DFT results

With r2SCAN0, we obtain for C6H18Cr2N12 (space group R-3, #148) (uniaxial [1-100] strain of +1.6%, laterally clamped) a net magnetization of 0.2 μB per atom.